Simulation summary

* Ca2GaSn (space group Amm2): PBEsol ΔE_f -0.62 eV/atom
* MgGeO₃ (magnesium metagermanate) (space group Cm): PBEsol ΔE_f -2.00 eV/atom; vs experimental value: MgGeO3 (phase not stated): formation enthalpy -1208.3 kJ/mol (298 K)